LiAuSn2 [P-3m1], -1.5% uniaxial strain along [0001]
functional: optB86b-vdW
mean density of states in a window of roughly ±0.2 eV centred on E_F: 0.355 states/eV per atom
mean Fermi velocity ⟨v_F⟩: 9.589 10⁵ m/s

ordered W0.75Mo0.25 [P2/m], (100) in-plane biaxial strain of -1.6%
functional: AM05
mean density of states in a window of roughly ±0.2 eV centred on E_F: 0.485 states/eV per atom
mean Fermi velocity ⟨v_F⟩: 7.472 10⁵ m/s

CHf2N2Zr [Imm2]
functional: GGA-PBE
mean density of states in a window of roughly ±0.2 eV centred on E_F: 0.268 states/eV per atom
isotropically averaged Drude plasma energy: 6.898 eV
direction-averaged ρλ: 9.532 10⁻¹⁶ Ω m²

perovskite-type BRh3Sc
functional: r2SCAN meta-GGA
remark: doubtful: the average over energy may be far from the value at the Fermi level itself, and can even change the other way
mean density of states in a window of roughly ±0.2 eV centred on E_F: 0.621 states/eV per atom